Calculated properties

Crystal, Symmetry, Functional, Thermal expansion along c at 300 K by a learned potential [10⁻⁶/K]
MgZnSn2As4, "I-4, #82", "a learned potential, quasi-harmonic to first order, on a structure that the potential relaxed and DFT didn't", 3.8
ScTi4Se8, "C2, #5", "a learned potential, quasi-harmonic to first order, on a structure that the potential relaxed and DFT didn't", 12.1